Task: estimate the ωB97X-D3(BJ) result for the transition state of the gas-phase oxidative addition Cu(hfac) + N2H4 → Cu(hfac)(NH2)2 (singlet path; hfac: hexafluoroacetylacetonate) (remark: spin-contaminated).
Answer: absolute frequency of the imaginary mode 607 cm-1, net Hirshfeld charge on the first reactant moiety -0.01 e and absolute value of the total spin population summed over the first reactant's atoms 0.32

Q: What does PBEsol ΔSCF on r²SCAN geometries give for a strontium-for-hafnium substitution complexed with an aluminum-for-hafnium substitution (Sr_Hf–Al_Hf) in m-HfO2 (charge -3, atom: O with 1 Al at 1.80 Å, 1 Hf at 2.01 Å and 1 Sr at 2.37 Å, 1.8 Å from the defect) (remark: such values missed their lab check)?
A: The oxygen 1s core-electron binding energy minus its value at the same site in the defect-free lattice is -1.43 eV and the O 1s XPS chemical shift vs. the mean of all oxygen sites in the defect-free crystal is -1.66 eV.

Task: estimate the transition-state theory on HSE06-D3(BJ)//r²SCAN+rVV10 with a CCSD(T) cluster correction result for the reaction O-H* + Ge2H6 → O-GeH3* + GeH4 (first ligand exchange; GeH3 = germyl) on α-cristobalite SiO2(101) with a single-silanol surface concentration of 4.9 × 10¹⁴ cm⁻² (1.63 nm² supercell) (remark: r2SCAN+rVV10 missed its lab check on barriers).
Answer: decadic logarithm of the unimolecular rate constant (s⁻¹) for reaction of the adsorbed complex at 300 °C -7.0 and decadic logarithm of the unimolecular rate constant (s⁻¹) for reaction of the adsorbed complex at 400 °C -4.3

Task: estimate the binary-encounter-Bethe (BEB) theory on Hartree-Fock orbitals with an ωB97M-V threshold result for gaseous Nb(iPr)Cl4 (name: tetrachloro(isopropyl)niobium) (remark: not checked against measurements).
Answer: rate coefficient for ionization by electron impact (Maxwell–Boltzmann distribution, k_BT_e = 2 eV) 3.4e-16 m³/s, rate coefficient for ionization by electron impact (Maxwell–Boltzmann distribution, k_BT_e = 3 eV) 3.4e-15 m³/s, rate coefficient for ionization by electron impact (Maxwell–Boltzmann distribution, k_BT_e = 5 eV) 2.6e-14 m³/s and rate coefficient for ionization by electron impact (Maxwell–Boltzmann distribution, k_BT_e = 10 eV) 1.5e-13 m³/s

Task: estimate the optB86b-vdW on r²SCAN geometries result for Co migration by the vacancy mechanism in OsAl (Pm-3m) (on Al's site, paired with a vacancy of Al) (remark: in the lowest pair an atom of Os has filled the Al vacancy and left its own site empty).
Answer: Co magnetic moment in the lowest-energy configuration 0.39 μ_B

Q: What does r2SCAN give for O interstitial at the Sb-core 30° Shockley partial dislocation in GaSb (F-43m, No. 216) (Burgers vector 1/6⟨112⟩, line along ⟨110⟩, glide plane (111), core structure: glide set, with its core atoms paired along the line, one defect per 17.3 Å of line) (remark: this method missed its lab check in Si)?
A: The defect–dislocation binding energy for q = 0, positive for attraction is 0.61 eV.

Task: estimate the r²SCAN+rVV10//rev-vdW-DF2 result for the reaction Al(CH3CH(CH2)CH3)2(dmap)* → Al(CH3CH(CH2)CH3)2* + dmap* on Al-terminated Ni2Al3(10-11) (dmap: 1-dimethylamino-2-propoxide) (remark: the same calculation in rev-vdW-DF2 missed its lab check).
Answer: forward barrier Ea,fwd, referenced to the adsorbed reactant 0.67 eV and apparent activation energy relative to the gas-phase reactant -1.39 eV

Q: What does r²SCAN molecular dynamics give for the recoil ejection of Br from the surface of initially clean Al(110) surface with Br at a coverage of 8.9 × 10¹⁴ cm⁻² (kick along the outward normal to the Br atom, which has 1 Br-Al bond to the surface and is outermost, 0.90 nm² cell at 0 K, one trajectory after a recoil of 2.707 eV, the departing fragment being the kicked atoms with any ligands that hung on them, less any that have broken away)?
A: The out-of-plane kinetic energy of the departing fragment at 22.74 fs is 2.18 eV, the out-of-plane kinetic energy of the departing fragment at 46.12 fs is 1.31 eV, the out-of-plane kinetic energy of the departing fragment at 81.18 fs is 0.58 eV and the out-of-plane kinetic energy of the departing fragment at 357.78 fs is 0.22 eV.

Q: What does r2SCAN give for AlAs (F-43m, No. 216) (under hydrostatic tension)?
A: The hydrostatic tensile stress at a mean linear strain of 0.8% is 1.73 GPa, the hydrostatic tensile stress at a mean linear strain of 2% is 3.98 GPa, the hydrostatic tensile stress at a mean linear strain of 4% is 6.95 GPa, the hydrostatic tensile stress at a mean linear strain of 6% is 9.11 GPa, the hydrostatic tensile stress at a mean linear strain of 8% is 10.7 GPa and the hydrostatic tensile stress at a mean linear strain of 10% is 11.6 GPa.

Task: estimate the r²SCAN molecular dynamics result for the recoil ejection of ZnF from the surface of initially bare amorphous InGaZnO4, then modified (O replaced by 2 F: 3.4 per nm²) (kick along the outward normal to the group ZnF as a whole with ligands that it shared with its neighbours, which has 2 Zn-O, 2 Zn-F and 1 F-Ga bonds to the surface and whose Zn lies 1.20 Å below the highest atom, 1.16 nm² cell at 0 K, one trajectory after a recoil of 7.585 eV) (remark: may be off, as the trajectory didn't conserve energy well; a learned potential made the glass).
Answer: rise in potential energy 150.21 fs into the simulation 4.67 eV and rise in potential energy 192.12 fs into the simulation 5.25 eV

Q: What does DD-r²SCAN + one-dimensional multiphonon theory with HSE06 coupling give for Sr on La's site in hexagonal La2O3 (P-3m1) (net spin 1 μB at charge 0 and 0 μB at charge -1) (remark: the same atoms are lower as another defect; the host also self-traps holes; from an extrapolated curve; other routes probably dominate; such values missed their lab check badly, and real capture can be far faster)?
A: The hole capture cross-section σp at 300 K via direct multiphonon emission, defect charge q = -1 before capture is 1.4e-14 cm².

Q: What does rev-vdW-DF2 give for atomic hydrogen adsorbed on the Si-terminated (10-12) surface of NbSi2 with 16.9 preadsorbed niobium atoms per nm² (surface cell area 1.53 nm²) (remark: the surface itself rearranges; the layer rearranges into a lower form than its reference; an adsorbed state may be short-lived; the layer is metastable)?
A: The q_Bader(ads) is -0.57 e, the Δφ on adsorption is -0.01 eV and the highest adsorbate normal-mode frequency (harmonic approximation) is 1142 cm-1.

Q: What does rev-vdW-DF2//r²SCAN+rVV10 give for the etch step SF4(g) → F (on 1 Al) + SF3 (on 1 O) (SF4 breaking its S-F bond) on amorphous Al2O3 (bare surface) (1.11 nm² surface cell) (remark: not checked against measurements; one patch of a glass that a learned potential made)?
A: The relative energy of the product (separated reactants = 0) is -2.05 eV.

Q: What does HSE06 ΔSCF on r²SCAN+rVV10 geometries give for a surface Si atom (bonded to 3 Si, and to Si of the adsorbate; level with the adsorbate-free surface's top heavy atom) beside reacted SiH2 (turned into SiH3 (with H from the slab, on Si)) on hydrogen-passivated Si(111) surface with one H per outermost Si atom (areal coverage of 0.87 per square nanometer) (remark: its lab check passed, but had no case like this; other products may be lower)?
A: The Si 2p3/2 core-level binding energy (CLBE, from the surface's pre-adsorption vacuum level, aligned to one measured peak) is 104.07 eV and the Si 2p3/2 binding energy shift relative to the substrate peak is 0.01 eV.

Task: estimate the r2SCAN result for H at an interstitial site near the interface of nitrided SiO2 on 4H-SiC(11-20) (host a-SiO2, depth from interface 1: 2.1 Å, bonded neighbors: 1 N at q = +1, 1 Si at q = -1) (remark: one site in one model; its depth differs with its charge; the same calculation in HSE06 missed its lab check).
Answer: (+1/-1) charge transition level above the VBM of 4H-SiC 2.19 eV

Task: estimate the rev-vdW-DF2 result for CH2* on hfac-precovered Rh(111) (1.3 hfac/nm²) (1.57 nm² cell, hfac: hexafluoroacetylacetonate).
Answer: q_Bader(ads) -0.22 e, Δφ on adsorption -0.12 eV and highest adsorbate normal-mode frequency (harmonic approximation) 2956 cm-1

Task: estimate the optB88-vdW//rev-vdW-DF2 result for HI* dissociation into H* and I* on Cl-precovered, Si-terminated tetragonal WSi2(112) (4.8 Cl/nm²) (surface cell area 1.24 nm²) (remark: the same calculation in rev-vdW-DF2 missed its lab check on clean surfaces' barriers; any barrier to entering the layer is left out).
Answer: apparent activation energy relative to the gas-phase reactant 0.16 eV

Task: estimate the r²SCAN+rVV10 result for a surface F atom (bonded to Zr of the adsorbate; accepting 3 H bonds from N; 0.4 Å above the adsorbate-free surface's top heavy atom) beside reacted Zr(NMe2)4 (split into C6H18FN3Zr (with F from the slab, with no bond to the surface) and C2H6N (on Si)) on β-Si3N4(0001) slab with 6.0 F and 6.0 NH per nm² on its surface (areal coverage of 0.67 per square nanometer) (remark: other products may be lower).
Answer: F–Zr(ads) bond length 1.99 Å and minimum H···A hydrogen-bond distance with this atom as acceptor A and N as donor 2.06 Å

Task: estimate the r²SCAN+rVV10 result for an orthorhombic (Pca2_1) ZrO2(001) ferroelectric capacitor with Mo(110) electrodes at zero bias (8 cation planes thick, bcc Mo strained to fit the film, abrupt single-domain model, polarization counted from cubic fluorite, with 1/2 O removed and 1/2 F added for each outermost cation at its top interface, polarized away from the top interface) (remark: the same calculation in HSE06 missed its lab check).
Answer: n-type Schottky barrier with polarisation pointing away from the interface 1.39 eV, Φn (P pointing toward the interface) 1.43 eV, hole barrier Φh at the interface with negative bound polarization charge 3.02 eV and p-type SBH (polarization into the interface) 2.99 eV

Q: What does r2SCAN give for an O atom (bonded to 2 In, 1 Ga and 1 Zn; 3.33 Å from the defect) at an O vacancy (charge +2; the missing O was bonded to 3 In and 1 Zn; nearest metals Zn at 2.1 Å, In at 2.5 Å, In at 2.6 Å, In at 2.8 Å and Zn at 3.1 Å) in amorphous In-Ga-Zn-O (In:Ga:Zn = 5:1:3) (remark: not checked against measurements; a learned potential made the glass; includes a lasting rearrangement of the glass; without the cell's charged background, about 0.2 eV higher per unit of positive charge; with the core hole its sign may differ)?
A: The initial-state O 1s core-level binding energy shift relative to the O average in the defect-free film is 0.49 eV and the change in the atom's initial-state O 1s binding energy on introducing the defect is -0.39 eV.

Q: What does RPBE//rev-vdW-DF2 give for silicon adatom on silicon-precovered molybdenum (110) (11.4 × 10¹⁴ preadsorbed atoms/cm²) (surface cell area 1.75 nm²) (remark: the same calculation in rev-vdW-DF2 missed its lab check on clean surfaces; the clean surface's cell may differ in width)?
A: The coverage-induced change in adsorption energy from the clean surface (positive if weaker) is 0.26 eV.

Task: estimate the r2SCAN result for a Zn atom (bonded to 4 O; 2.39 Å from the defect) at interstitial H (charge +1; as a hydroxyl; nearest metals Zn at 2.4 Å, Zn at 2.5 Å, Zn at 2.6 Å, Zn at 2.6 Å and Ga at 2.8 Å) in amorphous Ga-Zn-O with Ga:Zn = 1:5 (remark: such values missed their lab check; a learned potential made the glass; the sign means little, as η is near 1).
Answer: ⁶⁷Zn quadrupole coupling C_Q (eQV_zz/h) -14.9 MHz and EFG tensor asymmetry 0.98

Task: estimate the RPBE on r²SCAN geometries result for Ge on Al's site in Mo3Al (Pm-3n) (remark: not checked against measurements).
Answer: Ge impurity formation energy, referenced to bulk Ge and bulk Al 0.32 eV

Task: estimate the r2SCAN result for a regular Si-Si bond near the SiO2/relaxed Si0.75Ge0.25(001) interface (1.3 Å from interface 2 on the Si0.75Ge0.25 side, at a site with 2 O and 2 Si nearest neighbours) (remark: one site in one model; shallow levels aren't counted).
Answer: stable charge state q for EF anywhere in the Si0.75Ge0.25 band gap 0.00 e